One impact of a neutral 75 eV Ar atom on clean Si(100)-p(2×2) with buckled dimers (normal incidence, aimed 0.1 Å from the topmost Si atom, impact parameters 0.10 Å to top-layer Si and 1.82 Å to Si lying 1.4 Å below the top, slab temperature 0 K) was studied in RPBE on r²SCAN geometries (remark: not checked against measurements; one trajectory, not a mean), where its lasting energy change (of the relaxed slab and whatever left it, at rest, over the untouched slab and the free projectile) equals 8.00 eV. Within RPBE on r²SCAN geometries, one impact of a neutral 50 eV Ar atom on pristine monoclinic HfO$_{2}$(-111) (incident along the normal, on a line that passes 0.80 Å from O 1.2 Å below the top and 1.59 Å from Hf 1.2 Å below the top, slab at 0 K) (remark: not checked against measurements; one trajectory, not a mean) is found to have a lasting energy change (of the relaxed slab holding the Ar and whatever left it, at rest, over the untouched slab and the free projectile) of 6.31 eV.